Simulation summary

(101) surface of α-cristobalite SiO2 with a single-silanol density of 4.9 nm⁻², surface O atom (bonded to H and Si, and to Sc of the adsorbate; 0.2 Å above the adsorbate-free surface's top heavy atom) beside intact adsorbed ScCp3, surface coverage 0.61 nm⁻² by PBEsol ΔSCF on r2SCAN+rVV10 geometries (remark: its lab check passed, but had no case like this; partly dissociated, with a bond stretched by over 18%) => binding energy E_b of the oxygen 1s level with respect to the vacuum level of the surface without adsorbates (calibrated to one measured line) 538.83 eV, O 1s core-level shift with respect to the substrate line 0.89 eV
bixbyite In2O3 exposing an adsorbate-free (111) plane by r2SCAN ΔSCF on r2SCAN+rVV10 geometries => vacuum-referenced O 1s XPS binding energy of the interior component at a depth of roughly 4 Å (calibrated to a single measured peak) 534.94 eV
surface-hydroxylated m-HfO2(-111) (2.3 OH_t and 2.3 OH_br per nm²), O atom (in C2F3O2; bonded to C, and to Hf of the surface; one of 2 alike) of the adsorbed product of the step OH* + CF3COOH → O2CCF3* + H2O, surface coverage 0.76 nm⁻² by HSE06 ΔSCF on r2SCAN+rVV10 geometries (remark: its lab check passed, but had no case like this; the product may have lower forms) => binding energy E_b of the oxygen 1s level with respect to the vacuum level of the surface without adsorbates (calibrated to one measured line) 537.64 eV, O 1s core-level shift with respect to the substrate line 2.44 eV
amorphous HfO2 between TiN(001) electrodes with 5.2 more O per nm², O atom (bonded to 2 Hf at 2.05 to 2.07 Å and 1 Ti at 2.13 Å; 2.4 Å from the defect's centre; 2.1 Å into the amorphous HfO2 from the electrode's outer plane) at interstitial O (1.5 Å into the amorphous HfO2 from the electrode's outer plane) in a stack by r2SCAN ΔSCF (remark: atoms' shifts narrowly missed their lab check; one small model of the interface; the stack has a lower, rebuilt form; includes a wider rearrangement of the stack; atoms move off their sites; the oxide's binding energies are probably too high) => O 1s binding energy relative to the Fermi level, calibrated to one measured line 529.53 eV
amorphous Al2O3 bearing 7.2 OH groups per square nanometer, surface O atom (bonded to H and 2 Al; donating an H bond to O; 2.5 Å below the adsorbate-free surface's top heavy atom) beside intact adsorbed pyrrole, surface coverage 0.90 nm⁻² by r2SCAN ΔSCF on r2SCAN+rVV10 geometries (remark: one small patch, and a learned potential made the glass; the surface is metastable, as it has a lower form; a bond of the surface opens) => binding energy E_b of the oxygen 1s level with respect to the vacuum level of the surface without adsorbates (calibrated to one measured line) 537.71 eV, O 1s core-level shift with respect to the substrate line 1.68 eV, initial-state contribution to the substrate-referenced oxygen 1s binding-energy shift 1.19 eV, final-state term of ΔE_B(O 1s) relative to the substrate peak 0.49 eV
amorphous InGaZnO4 bearing 6.9 OH groups per square nanometer, surface O atom (bonded to Zn and Ga, and to O of the adsorbate; 0.6 Å below the adsorbate-free surface's top heavy atom) beside intact adsorbed O3, surface coverage 0.86 nm⁻² by PBEsol ΔSCF on r2SCAN+rVV10 geometries (remark: its lab check passed, but had no case like this; one small patch, and a learned potential made the glass; the surface is metastable, as it has a lower form; a bond of the surface opens; less sure, as electrons probably drifted into a level that the hole pulls down) => binding energy E_b of the oxygen 1s level with respect to the vacuum level of the surface without adsorbates (calibrated to one measured line) 536.86 eV, O 1s core-level shift with respect to the substrate line 2.22 eV
Mo(110) with one threefold-site O atom per two top-layer Mo atoms (2×1 periodicity), surface O atom (bonded to 3 Mo, and to Si of the adsorbate; 0.3 Å above the adsorbate-free surface's top heavy atom) beside reacted SiH4 (split into SiH3 (on O) and H (on Mo)), surface coverage 0.89 nm⁻² by r2SCAN ΔSCF on r2SCAN+rVV10 geometries (remark: its lab check passed, but had no case like this; other products may be lower) => O 1s binding energy (referenced to the Fermi level, calibrated to one measured line) 531.66 eV
4H-SiC(0001):OH (all top Si atoms singly terminated), surface O atom (bonded to H and Si, and to Mo of the adsorbate; donating an H bond to O; level with the adsorbate-free surface's top heavy atom; one of 2 alike) beside the adsorbed product of the step O-H* + MoO2Cl2 → O-MoO2Cl* + HCl, surface coverage 1.02 nm⁻² by r2SCAN ΔSCF on r2SCAN+rVV10 geometries (remark: its lab check passed, but had no case like this; an idealized termination; the product may have lower forms) => binding energy E_b of the oxygen 1s level with respect to the vacuum level of the surface without adsorbates (calibrated to one measured line) 537.19 eV
amorphous Al2O3 between TaN(001) electrodes with 4.8 more O per nm², O atom (bonded to 1 Al at 1.75 Å and 1 Ta at 1.86 Å with an angle of 132°; 3.4 Å from the defect's centre; 2.0 Å into the amorphous Al2O3 from the electrode's outer plane) at an O vacancy (2.0 Å into the amorphous Al2O3 from the electrode's outer plane) in a stack by r2SCAN ΔSCF (remark: atoms' shifts narrowly missed their lab check; one small model of the interface; the stack has a lower, rebuilt form; a lower structure may be missing; the oxide's binding energies are probably too high) => O 1s binding energy relative to the Fermi level, calibrated to one measured line 530.92 eV
amorphous HfO2 layer contacted on both sides by Pt(111), O atom (bonded to 3 Hf at 2.04 to 2.16 Å; 4.8 Å into the amorphous HfO2 from the electrode's outer plane) in a stack by LAK ΔSCF on r2SCAN geometries (remark: atoms' shifts narrowly missed their lab check; one small model of the interface; the stack has a lower, rebuilt form; the oxide's binding energies are probably too high) => O 1s binding energy relative to the Fermi level, calibrated to one measured line 529.91 eV
amorphous Al2O3 layer contacted on both sides by Ru(0001), O atom (bonded to 4 Al at 1.91 to 1.98 Å; 4.7 Å into the amorphous Al2O3 from the electrode's outer plane) in a stack by PBEsol ΔSCF on r2SCAN geometries (remark: atoms' shifts narrowly missed their lab check; one small model of the interface; the stack has a lower, rebuilt form; the oxide's binding energies are probably too high) => O 1s binding energy relative to the Fermi level, calibrated to one measured line 531.81 eV
hydroxylated monoclinic ZrO2(-111) surface (4.5 bridging OH/nm²), surface O atom (bonded to H and Zr, and to Hf of the adsorbate; 0.4 Å above the adsorbate-free surface's top heavy atom) beside the adsorbed product of the step O-H* + HfCl4 → O-HfCl3* + HCl, surface coverage 0.75 nm⁻² by r2SCAN ΔSCF on r2SCAN+rVV10 geometries (remark: its lab check passed, but had no case like this; the product may have lower forms) => binding energy E_b of the oxygen 1s level with respect to the vacuum level of the surface without adsorbates (calibrated to one measured line) 536.55 eV, O 1s core-level shift with respect to the substrate line 1.89 eV, initial-state contribution to the substrate-referenced oxygen 1s binding-energy shift 0.87 eV, final-state term of ΔE_B(O 1s) relative to the substrate peak 1.02 eV
gaseous triethoxyarsine (As(OEt)3), O atom (bonded to C and As; one of 3 alike), isolated molecule by PBEsol ΔSCF on r2SCAN+rVV10 geometries (remark: its lab check passed, but lacked some of these elements) => O 1s CEBE (vs. vacuum, calibrated to one measured line) 537.45 eV, O 1s core-level shift with respect to O bound to 2 H atoms in gaseous H2O -2.45 eV
sandwich of non-crystalline Al2O3 between TiN(001) slabs (oxygen content raised by 5.2 atoms per nm²), O atom (bonded to 1 Al at 1.81 Å and 2 Ti at 1.88 to 1.97 Å; 3.0 Å from the defect's centre; 1.8 Å into the amorphous Al2O3 from the electrode's outer plane) at interstitial O (2.1 Å into the amorphous Al2O3 from the electrode's outer plane) in a stack by r2SCAN ΔSCF (remark: atoms' shifts narrowly missed their lab check; one small model of the interface; the stack has a lower, rebuilt form; includes a wider rearrangement of the stack; atoms move off their sites; the oxide's binding energies are probably too high) => O 1s binding energy relative to the Fermi level, calibrated to one measured line 530.24 eV
clean W(110), O atom (in C5O5W; bonded to C, and to W of the surface) of the adsorbed product of the step W(CO)6 → W(CO)5* + CO*, surface coverage 0.88 nm⁻² by r2SCAN ΔSCF on r2SCAN+rVV10 geometries (remark: its lab check passed, but had no case like this; the product may have lower forms) => O 1s binding energy (referenced to the Fermi level, calibrated to one measured line) 530.76 eV
Ir(111), with a quarter layer of O in fcc hollows (2×2), O atom (in C5MoO5; bonded to C; O-C 1.13 Å) of reacted Mo(CO)6 (split into C5MoO5 (on Ir and O) and CO (on Ir)), coverage 0.98 per nm² by RPBE ΔSCF on r2SCAN+rVV10 geometries (remark: its lab check passed, but had no case like this; other products may be lower; a charge-transfer final state, so the main line may lie higher) => O 1s binding energy (referenced to the Fermi level, calibrated to one measured line) 532.62 eV
Ru(0001), with a quarter layer of O in hcp hollows (2×2), surface O atom (bonded to 3 Ru, and to Al of the adsorbate; 0.2 Å above the adsorbate-free surface's top heavy atom) beside intact adsorbed AlHMe2, coverage 0.99 per nm² by PBEsol ΔSCF on r2SCAN+rVV10 geometries (remark: its lab check passed, but had no case like this; partly dissociated, with a bond stretched by over 18%; at best metastable, as a reacted form is lower) => O 1s binding energy (referenced to the Fermi level, calibrated to one measured line) 530.76 eV
clean Al(111), O atom (bonded to 3 Al of the surface) of adsorbed atomic O, surface coverage 0.91 nm⁻² by RPBE ΔSCF on r2SCAN+rVV10 geometries (remark: its lab check passed, but had no case like this) => O 1s binding energy (referenced to the Fermi level, calibrated to one measured line) 530.84 eV
GaAs (110) face with all top gallium sites singly occupied by OH and all top arsenic sites singly occupied by hydrogen, surface O atom (bonded to Ga, and to Si of the adsorbate; 0.1 Å below the adsorbate-free surface's top heavy atom) beside the adsorbed product of the step O-H* + SiMe3(NMe2) → O-SiMe3* + HNMe2, surface coverage 0.74 nm⁻² by HSE06 ΔSCF on r2SCAN+rVV10 geometries (remark: its lab check passed, but had no case like this; the surface is metastable, as it has a lower form; the product may have lower forms) => binding energy E_b of the oxygen 1s level with respect to the vacuum level of the surface without adsorbates (calibrated to one measured line) 534.92 eV
bare (10-10) face of AlN, O atom (bonded to C, and to Al of the surface) of intact adsorbed acetic acid, surface coverage 1.08 nm⁻² by PBEsol ΔSCF on r2SCAN+rVV10 geometries (remark: its lab check passed, but had no case like this; at best metastable, as a reacted form is lower) => binding energy E_b of the oxygen 1s level with respect to the vacuum level of the surface without adsorbates (calibrated to one measured line) 535.40 eV
fluorinated wurtzite ZnO(0001), with 5.6 bridging F per nm², surface O atom (bonded to 4 Zn; 1.7 Å below the surface's top heavy atom; one of 6 alike) by PBEsol ΔSCF on r2SCAN+rVV10 geometries (remark: its lab check passed, but had no case like this; the slab has an unscreened polarization field) => O 1s CEBE (vs. vacuum, calibrated to one measured line) 536.16 eV
clean Cu(111), O atom (in MoO2; bonded to Mo) of the adsorbed product of the step MoO2Cl* → MoO2* + Cl* (earlier: MoO2Cl2 dissociates at its bond to Cl), surface coverage 1.14 nm⁻² by RPBE ΔSCF on r2SCAN+rVV10 geometries (remark: its lab check passed, but had no case like this; the product may have lower forms) => O 1s binding energy (referenced to the Fermi level, calibrated to one measured line) 529.25 eV
Al2O3 on the Ga-terminated GaAs(001) surface, mean line of the regular O atoms inside the amorphous Al2O3 in a stack by PBEsol ΔSCF on HSE06 geometries (remark: one small model of the interface) => O 1s core-level energy below the GaAs valence band maximum, with one-point calibration to experiment 531.67 eV
pristine hexagonal La2O3(0001), surface O atom (bonded to 3 La, and to Hf of the adsorbate; 0.5 Å above the adsorbate-free surface's top heavy atom) beside the adsorbed product of the step Hf(NMe2)4 → Hf(NMe2)3* + NMe2*, surface coverage 0.83 nm⁻² by r2SCAN ΔSCF on r2SCAN+rVV10 geometries (remark: its lab check passed, but had no case like this; the product may have lower forms; a little less sure, as it converged slowly) => binding energy E_b of the oxygen 1s level with respect to the vacuum level of the surface without adsorbates (calibrated to one measured line) 533.40 eV